Computed values

Crystal; Space group; System; Method; Remark; Result
amorphous Ga-Zn-O with Ga:Zn = 5:1; -; "O atom (bonded to 2 Ga and 2 Zn; 3.53 Å from the defect) at interstitial H (charge -1; as a hydroxyl; nearest metals Zn at 2.5 Å, Ga at 2.5 Å, Ga at 2.6 Å, Ga at 2.6 Å and Ga at 2.8 Å)"; LAK on r²SCAN geometries; "such values missed their lab check; a learned potential made the glass; metals trap two of the electrons"; quadrupole coupling C_Q of ¹⁷O 1.80 MHz
Sc-Al compound ScAl; Pm-3m, #221; Sb in solid solution, element-rich limits at μi = μi(pure element) or where a vacancy formation energy reaches zero, other compounds neglected; RPBE on r²SCAN geometries; "the same calculation in r2SCAN missed its lab check; this route is in doubt"; "equilibrium activation energy of diffusion by Al vacancies, from its most stable site (Sc-rich) 2.42 eV; equilibrium activation energy of diffusion by Al vacancies, from its most stable site (Al-rich) 3.28 eV"
lone Mn adatom on TiN(111) with O filling all the sites that the next N layer would occupy; -; -; transition-state theory on RPBE with r²SCAN+rVV10's prefactor; "the same calculation in r2SCAN+rVV10 missed its lab check on barriers; an idealized termination"; "rate per path of hopping in the easiest direction (25 °C) 1.3e+06 s⁻¹; rate per path of hopping in the easiest direction (100 °C) 3e+07 s⁻¹; rate per path of hopping in the easiest direction (250 °C) 1.1e+09 s⁻¹; rate per path of hopping in the easiest direction (400 °C) 8e+09 s⁻¹"
first transition state in the aqueous cleavage of the Si-O bond of Si(OH)3-OPO(OH)2 (a cluster model of phosphosilicate glass) by HO2⁻ (keeping its O-O bond); -; "3 further explicit waters, etchant at 1 mol/L, associative path; at this point: Si-O forms and 2 H transfers"; ωB97M-V/SMD//B3LYP-D4; -; "Si-O Wiberg bond order (bond to the leaving group) 0.61; intrinsic atomic orbital charge on the central Si 1.87 e; intrinsic atomic orbital charge on the leaving O -0.99 e; Si-O Wiberg bond order (forming bond) 0.41"
hydroxylated α-Al2O3(0001) (15.3 bridging OH nm⁻²); -; reaction O-H* + B(OiPr)3 → O-B(OiPr)2* + iPrOH (first ligand exchange), cell area 1.37 nm²; rev-vdW-DF2//r²SCAN+rVV10; "r2SCAN+rVV10 missed its lab check on barriers; a higher saddle may lie on the way; a lower path may exist"; "activation barrier (from the adsorbed state) 1.37 eV; transition-state energy (relative to the separated reactants) 0.52 eV; reverse barrier (from the adsorbed products) 1.29 eV; overall barrier (largest rise from any state to a later one, desorption included) 1.37 eV"
the reactant complex of the gas-phase protolysis TaHCp2(OH)2 + H2O → TaCp2(OH)3 + H2; -; singlet; PBE0-D3(BJ)//ωB97X-D3(BJ); not checked against measurements; enthalpy at 298 K relative to the separated reactants -32.5 kJ/mol
a single Hf adatom at a close-packed step of Mo(110); -; -; r²SCAN+rVV10; "this method missed its lab check on barriers; the program warned about an electronic state; the slab's magnetism may be an artefact"; "hopping barrier on the upper terrace 0.357 eV; barrier for descending the step by a hop, from its upper edge 1.544 eV; barrier for descending the step by exchange, from its upper edge 0.968 eV"
amorphous In-Ga-Zn oxide (In:Ga:Zn = 2:2:1); -; mean spectrum of 64 random O atoms, defect-free, 1 eV broadening, energy scale calibrated to ZnO's measured peak; LAK with a full core hole on r²SCAN geometries; "such values missed their lab check; a learned potential made the glass"; "onset of the O K-edge absorption (where the cross-section reaches 0.25 Mb) 531.87 eV; centroid of the O K-edge absorption (over 528 to 548 eV) 538.46 eV; peak energy of the O K-edge absorption (the only peak) 534.0 eV"
diffusion of ruthenium atoms along the Σ9 coincidence-site-lattice symmetric tilt boundary (221)[1-10] in fcc iridium; -; -; DFT-PBEsol; the same calculation in r2SCAN missed its lab check; "energy of the substitutional Ru above the most stable state of Ru there 0.00 eV; energy of the pair of substitutional Ru and a vacancy on Ir sites above the most stable state of Ru there 1.63 eV"
amorphous Ga-Zn oxide (Ga:Zn = 2:1); -; "O atom (bonded to 2 Ga and 1 Zn; to 3 Ga and 1 Zn without the defect; 2.20 Å from the defect) at an O vacancy (charge 0; the missing O was bonded to 3 Ga; nearest metals Ga at 1.3 Å, Ga at 1.8 Å, Ga at 2.9 Å, Zn at 3.4 Å and Ga at 3.5 Å)"; LAK on r²SCAN geometries; "such values missed their lab check; a learned potential made the glass; includes a lasting rearrangement of the glass"; quadrupole coupling C_Q of ¹⁷O 4.97 MHz
zinc-blende CdTe; F-43m; Ni on Cd's site; r²SCAN+rVV10; -; "distance from the Ni atom to its nearest neighbour, Te (charge 0) 2.58 Å; displacement of the Ni atom from the lattice site (charge 0) 0.08 Å; distance from the Ni atom to its nearest neighbour, Te (charge -1) 2.55 Å; displacement of the Ni atom from the lattice site (charge -1) 0.01 Å"
niobium disilicide; P6_222, #180; vacancy-mediated migration of rhodium, substitutional on the Nb site, paired with V_Nb; DFT-r2SCAN; -; "Bader charge of Rh (at the transition state) -0.74 e; magnetic moment of Rh (at the transition state) 0 μB; relaxation volume (at the transition state) -1.0 Å³; shortest Rh-Si distance (at the transition state) 2.50 Å; shortest Rh-Nb distance (at the transition state) 3.08 Å"
amorphous Ga2O3; -; "O atom (bonded to 3 Ga; 3.29 Å from the defect) at an O vacancy (charge 0; the missing O was bonded to 3 Ga; nearest metals Ga at 1.6 Å, Ga at 1.7 Å, Ga at 1.8 Å, Ga at 3.2 Å and Ga at 3.4 Å)"; HSE06 on r²SCAN geometries; "such values missed their lab check; a learned potential made the glass"; quadrupole coupling C_Q of ¹⁷O 4.73 MHz
AuAl2; Fm-3m; Br trapped at a vacancy of Al, Br next to 4 Au and 6 Al, including the vacancy's formation, Br taken from HBr with release of H2, removed Al referred to the pure element; RPBE on rescaled r²SCAN geometries; not checked against measurements; "solution energy (without zero-point energy) 2.88 eV; solution energy (with zero-point energy from r2SCAN) 2.88 eV"
single hydrogen atom at an oxygen vacancy site in amorphous In-Mg-Zn oxide, cation ratio In:Mg:Zn = 3:1:2; -; charge state -1, H bonded to two Zn atoms (1.65 and 1.69 Å), closest O 2.67 Å away from H; DFT-r2SCAN; "a learned potential made the glass; this method's wavenumbers just missed their lab check"; "highest harmonic wavenumber of H 1605 cm-1; Bader charge of H -0.45 e"
pristine Ru(0001); -; "band of the antisymmetric Mo-F stretch of F bonded to Mo and Ru (mixed with the Ru-F stretch of F bonded to Mo and Ru; skeletal bend at Mo bonded to five F and three Ru; the lower in wavenumber of 2 such; one mode per cell) at the reacting site after the step MoF6 → MoF5* + F*, 1.0 nm² surface cell"; DFT-PBEsol; "such values missed their lab check in r2SCAN+rVV10; the product may have lower forms"; harmonic wavenumber 332 cm-1
vacuum-separated ZrO2 (001) slab containing 6 cation layers and constructed from the monoclinic structure (space group P21/c); -; 3 H2O adsorbed on each surface per 27 Å² cell; r²SCAN+rVV10; not checked against measurements; "surface stress along the cell's 5.13 Å edge (positive if tensile) -1.14 N/m; surface stress perpendicular to the cell's 5.13 Å edge (positive if tensile) -4.89 N/m; magnitude of the shear surface stress along the cell's 5.13 Å edge 1.25 N/m"
aqueous cleavage of the Si-O bond of Si(SiH3)3-OH (a cluster model of silicon) by acid hydrolysis with H3O⁺; -; 3 extra explicit H2O, [etchant] = 1 M, associative pathway; ωB97M-V/SMD//B3LYP-D4; "this method missed its lab check; rough, as its top isn't a saddle; probably too high, as the hydronium must stay beside the bond"; "gas-phase electronic part of the Gibbs energy barrier at 25 °C -42.3 kJ/mol; continuum solvation part of the Gibbs energy barrier at 25 °C 39.2 kJ/mol; zero-point part of the Gibbs energy barrier at 25 °C 14.8 kJ/mol; thermal enthalpy part of the Gibbs energy barrier at 25 °C -3.3 kJ/mol; entropic (-TΔS) part of the Gibbs energy barrier at 25 °C 61.9 kJ/mol"
B3 aluminum arsenide; -; tellurium replacing arsenic adjacent to a vacancy on the arsenic sublattice, charge 0, atom: Te with 4 Al at 2.67 to 3.10 Å, part of the defect; DFT-r2SCAN; leaves out electrons in basins with no nucleus; Bader charge of Te (ground state) -1.35 e
one additional N atom incorporated in an amorphous Ti35Si22N43 matrix; -; mean across simulation boxes, uncorrected for zero-point motion; DFT-r2SCAN; "not checked against measurements; exchange with the host's own atoms wasn't searched, and may be easier; for H in metallic glasses such barriers are mostly above the measured ones; a learned potential made the glass"; activation energy of permeation (per atom, from N2 gas) 0.46 eV
dissociation of adsorbed Al(C2H5)3Cl into Al(C2H5)3* and Cl* on Al-terminated NiAl(100); -; -; optB88-vdW//rev-vdW-DF2; the same calculation in rev-vdW-DF2 missed its lab check; activation barrier from the adsorbed reactant 0.64 eV
reaction iPr-dad* → CH3CH(CH3)NCHCHNC(CH3)CH3* + H* on Ni/Si-terminated NiSi(010) (axes b < a < c); -; iPr-dad: 1,4-diisopropyl-1,4-diazabutadiene; harmonic transition-state theory on r²SCAN+rVV10//rev-vdW-DF2; the same calculation in rev-vdW-DF2 missed its lab check on barriers; "log10 of the forward rate constant in s⁻¹ (200 °C) 5.8; log10 of the forward rate constant in s⁻¹ (300 °C) 7.0; log10 of the forward rate constant in s⁻¹ (400 °C) 7.8; log10 of the backward rate constant in s⁻¹ (300 °C, per site at unit coverages) 3.4; log10 of the reaction probability per collision from the gas (300 °C) 0.0"
aluminum; Fm-3m, #225; pair of substitutional ruthenium (replacing aluminum) and interstitial oxygen atoms, supercell of 108 sites, pair distance 3.37 Å, 2 shared host neighbours, O with 4 neighbouring Al; RPBE on rescaled r²SCAN geometries; "not checked against measurements; may not be converged with the k-mesh"; binding energy (positive if they attract) 0.033 eV
amorphous In-Zn-O with In:Zn = 1:5; -; "In atom (bonded to 4 O; to 5 O without the defect; 2.52 Å from the defect) at an O vacancy holding two H (charge +2; as one H on metal and a hydroxyl; the missing O was bonded to 2 In and 2 Zn; nearest metals Zn at 1.9 Å, Zn at 1.9 Å, In at 2.6 Å, In at 2.9 Å and Zn at 3.3 Å)"; LAK on r²SCAN geometries; "such values missed their lab check, which had only other elements; a learned potential made the glass; the sign means little, as η is near 1"; quadrupole coupling C_Q of ¹¹⁵In -257 MHz